We ran a fit to the RPA's screening (on r2SCAN's bands) on K2Zn3SiAs4 [C222] and found that its screening wave vector is 1.19 Å⁻¹.

We ran a fit to the RPA's screening (on r2SCAN's bands) on chalcopyrite ZnGeAs$_2$ and found that its screening wave vector is 1.20 Å⁻¹.

We ran a fit to the RPA's screening (on r2SCAN's bands) on 2H-barium nickelate [P6_3/mmc, No. 194] and found that its screening wave vector is 1.40 Å⁻¹.

When zinc-blende AlP is calculated with a fit to the RPA's screening (on r2SCAN's bands), the screening wave vector is 1.21 Å⁻¹.